First-principles data

Task: estimate the r²SCAN+SOC result for Bi on the Pt site (Bi_{Pt}) in B20 AlPt in P213 (site fraction 1/16) (remark: doubtful: it includes the strain energy of another functional's geometry).
Answer: substitution energy 5.51 eV

Task: estimate the LDA result for a neutral Sn vacancy defect (Vac_{Sn}) in SnCd2Br6 in C2/m (relative to the pure elements, supercell of 36 atoms) (remark: doubtful: it includes the strain energy of another functional's geometry).
Answer: energy of formation 2.66 eV

Q: What does HSE06 give for GaCdCuS3 in Cm?
A: The B0 is 68 GPa.

Task: estimate the PBEsol result for Cl on the O site (Cl_{O}) (3-fold site) in Sr2Ta2O7 (strontium pyrotantalate) in C2/m (site fraction 1/21) (remark: doubtful: differences from other cells or methods may come from unequal k-meshes, smearings or other settings).
Answer: highest spin moment of any atom 0.210 Bohr magnetons